First-principles data

Task: estimate the PBE result for tetragonal zirconia (ε_biax = +2.4% in the (001) plane).
Answer: strain energy Es 20.25 meV atom⁻¹ and mean in-plane stress (negative in compression) 11.65 GPa

Task: estimate the PET-OMat-S (machine-learned potential) result for TiNbRu2 (space group P4/mmm) (+3.6% shear strain between [110] and [001]).
Answer: strain energy Es 5.155 meV atom⁻¹ and tangential stress 3.002 GPa

Task: estimate the rigid-ion Morse (force field) result for ordered Ba0.5Sr0.5TiO3 (space group #107) (ε_biax = +1.2% in the (001) plane) (remark: doubtful).
Answer: strain energy Es 2.494 meV atom⁻¹ and mean in-plane stress (negative in compression) 2.607 GPa

Q: What does CHGNet 0.3.0 (machine-learned potential) give for K2HgO2 (space group I4/mmm) (-1% biaxial strain in the (110) plane)?
A: The strain energy Es is 1.134 meV atom⁻¹ and the mean in-plane stress (negative in compression) is -0.769 GPa.

Q: What does PET-OMAD-S+D3(BJ) (machine-learned potential) give for ordered W0.5Mo0.5SSe (space group #156) (+1% uniaxial strain parallel to [11-20])?
A: The strain energy Es is 1.069 meV atom⁻¹ and the uniaxial normal stress (compression negative) is 2.005 GPa.

Task: estimate the optB88-vdW result for gallium aluminum antimonide (Ga2AlSb3) (space group #119) (+1.5% shear, axes [110] and [001]).
Answer: strain energy Es 0.667 meV atom⁻¹ and tangential stress 0.486 GPa

Task: estimate the SevenNet-l3i5 (machine-learned potential) result for wurtzite aluminum antimonide (ε_biax = +0.5% in the (11-20) plane).
Answer: strain energy Es 0.360 meV atom⁻¹ and mean in-plane stress (negative in compression) 0.372 GPa

Task: estimate the SevenNet-0 (machine-learned potential) result for CdMn3Te4 (space group R3m) (+2.4% biaxial strain in the (0001) plane).
Answer: strain energy Es 6.079 meV atom⁻¹ and mean in-plane stress (negative in compression) 1.282 GPa

Q: What does LDA give for silver telluride (AgTe3) (space group #229) (-0.75% uniaxial strain parallel to [111])?
A: The strain energy Es is 0.198 meV atom⁻¹ and the uniaxial normal stress (compression negative) is -0.304 GPa.

Q: What does MACE-MPA-0 (machine-learned potential) give for ordered Cd0.5Zn0.5MnTe2 (space group #8) (ε_biax = +2% in the (001) plane)?
A: The strain energy Es is 3.973 meV atom⁻¹ and the mean in-plane stress (negative in compression) is 0.974 GPa.

Task: estimate the r²SCAN result for a nanosheet of molybdenum ditelluride (both in-plane lattice constants changed by +0.5%).
Answer: strain energy Es 0.440 meV atom⁻¹ and average in-plane stress (tensile positive) 0.539 N/m

Task: estimate the PET-OMat-S (machine-learned potential) result for intermetallic Ni2Ag3Cu2Ga (space group #47) (ε_biax = -2% in the (001) plane).
Answer: strain energy Es 3.367 meV atom⁻¹ and mean in-plane stress (negative in compression) -2.086 GPa